[r²SCAN] low-density a-InGaZnO4 model with ρ = 5.53 g·cm⁻³, In atom (bonded to 6 O; 3.54 Å from the defect) at an O vacancy holding two H (charge +2; as one H on metal and a hydroxyl; the missing O was bonded to 3 In and 1 Ga; nearest metals Ga at 1.9 Å, In at 2.3 Å, In at 2.4 Å, In at 2.6 Å and In at 3.5 Å) (remark: such values missed their lab check, which had only other elements; a learned potential made the glass; includes a lasting rearrangement of the glass; the sign means little, as η is near 1): C_Q (e²qQ/h) of ¹¹⁵In = 208 MHz, electric field gradient asymmetry parameter = 0.94